First-principles data

Cl transport along the coincidence interface of Cu(111) with Ru(0001), matched at 13:12 surface cells, rotated by 16.1°, Ru strained by -2.7% and -2.7%; DFT (r2SCAN) (remark: this method missed its lab check; an idealized interface); migration energy of the Cl–vacancy pair on Cu sites along [-101]: 1.56 eV; migration energy of the Cl–vacancy pair on Cu sites along [1-21]: 1.56 eV; Em of the Cl interstitial/interstitialcy along [-101]: 1.07 eV; Em of the Cl interstitial/interstitialcy along [1-21]: 1.07 eV
Cl transport along the Σ11 (332)/[1-10] symmetric tilt grain boundary in face-centred cubic Cu; DFT-PBEsol (remark: the same calculation in r2SCAN missed its lab check); migration energy of the Cl–vacancy pair on Cu sites along [1-10]: 0.75 eV; migration energy of the Cl–vacancy pair on Cu sites along [11-3]: 1.28 eV; Em of the Cl interstitial/interstitialcy along [1-10]: 0.28 eV; Em of the Cl interstitial/interstitialcy along [11-3]: 1.51 eV